c-BAs, Cu on the B site, charge -2 by r2SCAN -> Cu displacement from the ideal lattice site 0.00 Å
zinc-blende InP (F-43m, #216), Cu incorporated on the In sublattice (Cu_In), q = -2 by r2SCAN -> Cu displacement from the ideal lattice site 0.01 Å